According to rev-vdW-DF2, the band of the Hf-O stretch of OH bonded to Hf and Ta (mixed with the Ta-O stretch of OH bonded to Hf and Ta; one mode per cell) at the reacting site after the step Ta-O-H* + HfCl4 → Ta-O-HfCl3* + HCl (earlier: TaCl5 binds at O-H and loses Cl as HCl, then H2O replaces the grafted group's Cl with OH, releasing HCl (four times)) on α-cristobalite SiO2(101) with 4.9 single silanols per nm² (1.6 nm² cell) (remark: the product may have lower forms) has a ⟨d⟩ of the stretching bonds of 2.156 Å.